Calculated properties

| Compound | Space group | System | Method | Result |
|---|---|---|---|---|
| Cd<sub>5</sub>InLiS<sub>7</sub> | Pm | - | HSEsol | net magnetization 0.00 μ_B/atom |
| HfO<sub>27</sub>V<sub>10</sub> | P1 | - | HSE06 hybrid DFT | computed minimum vertical gap between the valence and conduction bands 2.11 eV; density 2.42 g/cm3; signed distance to the hull of all other phases (positive above) 41 meV atom⁻¹ |
| AsK<sub>7</sub>S<sub>2</sub>(131) surface | Cmcm | against: water | r2SCAN+rVV10 | E<sub>vac</sub> − E<sub>VBM</sub> (semilocal DFT) 1.88 eV; EA (semi-local DFT) 0.75 eV |
| InMg<sub>2</sub>N<sub>4</sub>Nb | I-42m | - | r2SCAN+rVV10 | formation enthalpy -0.93 eV atom⁻¹ |
| Zn3BeSe4 | I-42m | - | r2SCAN+rVV10 | formation enthalpy -0.85 eV atom⁻¹ |
| K2Sb4O11 | R-3c | - | HSE06 hybrid DFT | computed E<sub>gap</sub> 2.49 eV |
| Bi<sub>2</sub>RaTe<sub>4</sub> | Pnma | neutral vacant radium site (Va<sub>Ra</sub>) | r2SCAN+rVV10 | vacancy-induced change in total magnetic moment 0.00 μB |
| TiV5C6 | C2/m | - | r2SCAN meta-GGA | average volume per atom 9.1 Å³ per atom |
| Ba5(BO3)3Br | P63 | - | an estimate of Ce³⁺'s light (r2SCAN+U ΔSCF and a learned potential's force constants, scaled to measurement) | est. Ce(III) 5d-to-4f transition energy in emission 2.37 eV |
| AsB<sub>2</sub>P | P-4m2 | - | the study of doping limits (r2SCAN+rVV10, against HSE06's band edges) | p-type doping limit relative to the valence band maximum -1.03 eV; n-type pinning energy below the CBM -0.32 eV |
| N<sub>4</sub>Sn<sub>2</sub>Zr | Imma | - | r2SCAN+rVV10 | bulk modulus 196 GPa |
| Ca<sub>2</sub>MgN<sub>2</sub>(130) surface | Cmc2<sub>1</sub> | - | r2SCAN meta-GGA | γ<sub>surf</sub> 1.08 J/m2 |
| Ag<sub>7</sub>Bi<sub>8</sub>Br<sub>48</sub>Cs<sub>16</sub>Ga | R-3 | - | HSEsol | computed E<sub>gap</sub> 1.72 eV |
| ClF<sub>2</sub>In | P-1 | - | r2SCAN+rVV10 | average volume per atom 20.0 Å³ per atom |
| Li2Tl3AgIn6Se12 | I-4 | - | r2SCAN+rVV10 | average volume per atom 28.2 Å³ per atom |
| Al<sub>2</sub>F<sub>7</sub>S<sub>2</sub>Sc<sub>2</sub> | I4/mmm | - | SCAN | average volume per atom 14.0 Å³ per atom |